Task: estimate the GFN1-xTB (tight binding) result for wurtzite InAs (space group P6_3mc, no. 186) (+2% uniaxial strain along [11-20], other dimensions held).
Answer: elastic strain energy 2.510 meV per atom and uniaxial stress (tension positive) 1.410 GPa

Q: What does vdW-DF-cx give for ordered In0.625Al0.375Sb (space group Cm, no. 8) (remark: doubtful: it includes the strain energy of another functional's geometry)?
A: The heat of formation is -0.1 eV atom⁻¹.

Task: estimate the CHGNet 0.3.0 (machine-learned potential) result for SrCuTeF (space group P4/nmm, no. 129) (+2.4% uniaxial strain along [100], other dimensions held).
Answer: elastic strain energy 2.619 meV per atom and uniaxial stress (tension positive) 1.639 GPa

Experiment gives In0.5Al0.5N (alloy, wurtzite, P63mc) an optical gap of 2.56 eV (film, sputtered on sapphire, degenerate n-type 10^20-10^21 cm-3, Burstein-Moss shifted).
Task: estimate the HSE03 result for ordered In0.5Al0.5N (space group Pmc2_1, no. 26) (-0.8% biaxial strain in the (010) plane).
Answer: computed electronic band gap 2.3 eV

Q: What does r2SCAN meta-GGA give for Ti3Ru4Cu (space group R-3m, no. 166)?
A: The computed electronic band gap is 0.0 eV.

Q: What does PET-OMat-S (machine-learned potential) give for Ti2NbW3N6 (space group R3)?
A: The mean atomic volume is 10 Å^3/atom.

Q: What does DFT (PBEsol) give for CsLi2F3 (space group I4/mmm, no. 139)?
A: The lowest q = 0 optical phonon frequency ν_opt (minus sign if imaginary) is 100.8 cm⁻¹, the relative permittivity εr (electronic contribution, averaged over directions) is 2.430, the polarization-averaged long-wavelength refractive index is 1.559 and the ne − no is -0.001.

Q: What does r2SCAN meta-GGA give for Sc3Pb (space group P6_3/mmc, no. 194)?
A: The DOS near EF (about ±0.2 eV) is 1.784 states/eV per atom.